1. CoNi2 (0001) (space group P-3m1), 12.0 Å film: DFT-PBEsol specific surface energy 2.22 J/m2